Computed values

Compound	Symmetry	Case	Method	Average distance from each atom to its closest neighbor [angstrom]	Distance between the top and bottom atomic planes of the slab [angstrom]	Shortest interatomic distance [angstrom]
PtNi2	I4/mmm	(110) surface, 7.5 Å film	PBEsol	2.427	5.629	2.360
ordered Sc0.25Al0.75N(010)	Cm, monoclinic	6.4 Å thin film	PBEsol	1.854	5.202	1.799